DFT results

MgO, (N(O)–H(i)) defect complex, charge -1, spin 1/2, about Cs symmetry, nucleus: O with 1 H at 1.91 Å and 6 Mg at 2.02 to 2.26 Å, 1.91 Å from the atom with the most spin, mean of 2 alike; DD-PBE0 on HSE06 geometries (remark: this charge is never the stable one); isotropic ¹⁷O hyperfine coupling a: -95.0 MHz; axial ¹⁷O hyperfine coupling b (A∥ = a + 2b): -20.7 MHz; net spin on the atom (in its Voronoi cell): 0.121 electrons
HfZrO4 (Pc, monoclinic), (Al(Hf)–W(Hf)) defect complex, polar orthorhombic phase, Hf and Zr in alternate (001) planes, charge -1, spin 1, about C1 symmetry, nucleus: O with 1 W at 2.09 Å, 2 Zr at 2.14 to 2.29 Å and 1 Hf at 2.25 Å, 2.09 Å from the atom with the most spin; r2SCAN on HSE06 geometries (remark: in a test radical the isotropic part was over 25% off the all-electron value); isotropic ¹⁷O hyperfine coupling a: -2.27 MHz; axial ¹⁷O hyperfine coupling b (A∥ = a + 2b): 1.74 MHz
monoclinic Ga2O3, Cd(Ga) defect, charge 0, spin 1/2, on the Ga site with 6 O at a mean 2.00 Å, about C1 symmetry, nucleus: O with 3 Ga at 1.86 to 2.07 Å and 1 Cd at 2.21 Å, 4.35 Å from the atom with the most spin; r2SCAN on HSE06 geometries (remark: in a test radical the isotropic part was over 25% off the all-electron value); isotropic ¹⁷O hyperfine coupling a: -32.3 MHz; axial ¹⁷O hyperfine coupling b (A∥ = a + 2b): -23.4 MHz
corundum (Al2O3), (F(O)–Ga(Al)) defect complex, charge 0, spin 1/2, about C1 symmetry, nucleus: O with 3 Al at 1.82 to 1.94 Å and 1 Ga at 1.93 Å, 1.93 Å from the atom with the most spin; r2SCAN on HSE06 geometries (remark: this charge is never the stable one; in a test radical the isotropic part was over 25% off the all-electron value); isotropic ¹⁷O hyperfine coupling a: -107 MHz; axial ¹⁷O hyperfine coupling b (A∥ = a + 2b): -13.6 MHz